Simulation summary

* Ba5Pt2O9 (#150), at 300 K: DFT (r2SCAN) median free path (heat carriers) 26 nm, median speed (heat carriers) 2.0 km/s, median lifetime (heat carriers) 9.8 ps
* BiZrO4 (P-1), at 600 K: DFT (r2SCAN) median free path (heat carriers) 8.7 nm, median speed (heat carriers) 2.4 km/s, median lifetime (heat carriers) 3.3 ps